{"compound": "rhombohedral Mg₂Hf₂Pt₃", "space_group": "R3m", "system": "Cd replacing Mg (13-fold site), 1 of 8 replaced", "method": "r²SCAN", "density of states within about 0.4 eV of the Fermi level [states/eV per atom]": 0.327}
{"compound": "trigonal Hf₂Zr₂TaSe₁₀", "space_group": "P3̄m1", "method": "rev-vdW-DF2", "density of states within about 0.4 eV of the Fermi level [states/eV per atom]": 0.229}
{"compound": "Nb3Se2", "system": "neutral Se vacancy in a sheet, 45-atom cell", "method": "mBEEF", "density of states within about 0.4 eV of the Fermi level [states/eV per atom]": 0.444}
{"compound": "tetragonal Hf₄FePt", "space_group": "P4/mcc", "system": "Os replacing Fe, 1 of 4 replaced", "method": "HISS", "density of states within about 0.4 eV of the Fermi level [states/eV per atom]": 0.637}
{"compound": "tetragonal Rh₂Pt", "space_group": "I4/mmm", "system": "neutral Pt on the Rh site, supercell of 27 atoms", "method": "GGA-PBEsol", "density of states within about 0.4 eV of the Fermi level [states/eV per atom]": 1.511}
{"compound": "hexagonal ZrCuSn", "space_group": "P6̄m2", "system": "Pb replacing Sn, 1 of 12 replaced", "method": "r2SCAN+SOC", "density of states within about 0.4 eV of the Fermi level [states/eV per atom]": 0.420}
{"compound": "PdAu", "space_group": "C2/m", "system": "neutral H interstitial, 36-atom cell", "method": "GGA-PBEsol", "remark": "doubtful: the average over energy may be far from the value at the Fermi level itself, and can even change the other way", "density of states within about 0.4 eV of the Fermi level [states/eV per atom]": 0.866}
{"compound": "Zr2InS4", "space_group": "P2/m", "system": "neutral In interstitial, 28-atom cell", "method": "r²SCAN", "density of states within about 0.4 eV of the Fermi level [states/eV per atom]": 0.349}
{"compound": "cubic Mg₂Sc₆CO", "space_group": "Fm3̄m", "method": "GGA-PBEsol", "density of states within about 0.4 eV of the Fermi level [states/eV per atom]": 0.943}
{"compound": "cubic Ni₆Zn₂C", "space_group": "Fm3̄m", "system": "Ag replacing Zn, 1 of 8 replaced", "method": "LDA", "remark": "doubtful", "density of states within about 0.4 eV of the Fermi level [states/eV per atom]": 0.635}
{"compound": "rhombohedral Mg₂Co₃Ga", "space_group": "R3̄m", "system": "neutral Ga on the Co site, supercell of 24 atoms", "method": "GGA-PBEsol", "density of states within about 0.4 eV of the Fermi level [states/eV per atom]": 0.855, "spin polarisation near the Fermi level [%]": -50.69, "net spin moment of the cell [μB]": 11.69, "largest spin moment on one atom [μB]": 1.244}
{"compound": "cubic Li₂RhGa", "space_group": "F4̄3m", "system": "neutral Rh on the Ga site, supercell of 32 atoms", "method": "rSCAN", "density of states within about 0.4 eV of the Fermi level [states/eV per atom]": 0.394}
{"compound": "monoclinic WSnS₂Te₂", "space_group": "Cm", "method": "r2SCAN+rVV10+SOC", "density of states within about 0.4 eV of the Fermi level [states/eV per atom]": 0.372}
{"compound": "hexagonal Hf₅Si₃", "space_group": "P6₃/mcm", "system": "Sb replacing Si, 1 of 12 replaced", "method": "MS1", "density of states within about 0.4 eV of the Fermi level [states/eV per atom]": 0.486}
{"compound": "orthorhombic BaRu₂Sb₂", "space_group": "Fmmm", "method": "GGA-PBEsol", "remark": "doubtful: it relaxed to a cell whose proportions differ from the given one's by over 8%", "density of states within about 0.4 eV of the Fermi level [states/eV per atom]": 0.450}
{"compound": "HfPt2Ni", "space_group": "P4/mmm", "system": "Au substituting for Ni, 12.5% Au", "method": "WC", "density of states within about 0.4 eV of the Fermi level [states/eV per atom]": 0.427}
{"compound": "tetragonal Mn₂IrCo₂PtGa₂", "space_group": "P4̄m2", "system": "neutral Ga on the Mn site, supercell of 32 atoms", "method": "r²SCAN", "density of states within about 0.4 eV of the Fermi level [states/eV per atom]": 0.409, "spin polarisation near the Fermi level [%]": 11.01, "net spin moment of the cell [μB]": 35.15, "largest spin moment on one atom [μB]": 3.608}
{"compound": "rhombohedral Ge₂Si₇C", "space_group": "R3m", "system": "neutral Si vacancy (site 1 of 7), supercell of 30 atoms", "method": "r²SCAN", "density of states within about 0.4 eV of the Fermi level [states/eV per atom]": 0.124}
{"compound": "Pt3S2Se2Te2", "space_group": "C2/m", "method": "TM", "density of states within about 0.4 eV of the Fermi level [states/eV per atom]": 0.262}
{"compound": "C15 NbCr₂", "method": "HSE", "density of states within about 0.4 eV of the Fermi level [states/eV per atom]": 0.666}
{"compound": "monoclinic Mg₂Y₂Cu", "space_group": "C2/c", "method": "LDA", "density of states within about 0.4 eV of the Fermi level [states/eV per atom]": 0.859}
{"compound": "tetragonal CuGa₄Al", "space_group": "I4/mcm", "system": "Ge replacing Al, 1 of 4 replaced", "method": "BEEF-vdW", "density of states within about 0.4 eV of the Fermi level [states/eV per atom]": 0.333}
{"compound": "tetragonal Co₂HfSi₂", "space_group": "I4/mmm", "system": "Sb replacing Co, 1 of 10 replaced", "method": "rev-vdW-DF2", "density of states within about 0.4 eV of the Fermi level [states/eV per atom]": 0.573}
{"compound": "orthorhombic LaAl₂Si₂", "space_group": "Fmmm", "method": "GGA-PBEsol", "density of states within about 0.4 eV of the Fermi level [states/eV per atom]": 0.560}